Compound, System, Theory, Remark, Binding energy (positive if bound) relative to interstitial H 5.4 Å into the amorphous Al2O3 (Fermi level at the CBM of orthorhombic Hf0.5Zr0.5O2) [eV]
(V_O + H) near the interface of amorphous Al₂O₃ with overlying orthorhombic Hf₀.₅Zr₀.₅O₂(100), "a-Al₂O₃ side of interface 1, d = 0.7 Å", r²SCAN, one site in one model; not checked against measurements, 1.03